{"formula": "tungsten", "sg": "Im3̄m, cubic", "case": "adsorbed atomic Cl on the (110) surface, unreconstructed vicinal (5 4 1̄) face with terraces 11.6 Å across, ledges along [11̄1] decorated with one Cl per 8.2 Å, each binding to 2 W of the edge row", "xc": "RPBE on rescaled PBEsol geometries", "remark": "not checked against measurements", "energy relative to the most stable terrace site [eV]": -0.71}